Computed values

Formula, Space group, Case, Theory, Remark, Result
Ti4NbRu5, P4/m, "Hf substituting for Ti, 1 in 12", DFT-PBEsol, -, substitutional energy 0.22 eV
hexagonal LaPd2Ga3, "P6/mmm, No. 191", "neutral Pd_Ga, 36-atom simulation cell, with respect to the elemental phases", DFT-r2SCAN, doubtful: it includes the strain energy of another functional's geometry, ΔEf -0.05 eV